Simulation summary

bilayer of H-MoSeTe (Se-Mo-Te from the bottom) on H-MoSeTe (Te-Mo-Se from the bottom) sliding from AbA BcB to AbA CaC stacking, atomic planes listed from the bottom, A/B/C for anions and a/b/c for cations by LDA (remark: the same calculation in r2SCAN+rVV10 missed its lab check) => width of a shear domain wall (Frenkel-Kontorova model) 3.18 nm
WSSe bilayer sliding from AbA BcB to AbA CaC stacking, lower layer S-W-Se and upper layer Se-W-S from the bottom, biaxial strain ε = -4%, site order: bottom to top, uppercase = anion by r2SCAN+rVV10 (remark: this method missed its lab check) => width of a shear domain wall (Frenkel-Kontorova model) 5.61 nm
MgI2 bilayer with antiparallel layers shifting laterally from AbC AcB to AbC BaC stacking order, atomic planes listed from the bottom, A/B/C for anions and a/b/c for cations by optB86b-vdW (remark: the same calculation in r2SCAN+rVV10 missed its lab check; sensitive to the choice of valence shells) => width of a shear domain wall (Frenkel-Kontorova model) 3.25 nm
MoSSe bilayer sliding from AbA BcB to AbA CaC stacking, lower layer Se-Mo-S and upper layer S-Mo-Se from the bottom, biaxial strain ε = +2%, site order: bottom to top, uppercase = anion by optB86b-vdW (remark: the same calculation in r2SCAN+rVV10 missed its lab check; sensitive to the choice of valence shells) => width of a shear domain wall (Frenkel-Kontorova model) 3.51 nm